crystal & symmetry & case & theory & total energy per atom referenced to zero strain [meV/atom] & shear component of the stress tensor [GPa] \\
\hline
rhombohedral V2Ti3CN4 & R3m & [0001]–[1-100] shear strain: +3.6% & GFN1-xTB (tight binding) & 3.606 & 3.759 \\
trigonal In2NP & P3m1 & [1-100]–[0001] shear strain: +3% & PET-MAD-S 1.6 (machine-learned potential) & 1.419 & 0.786 \\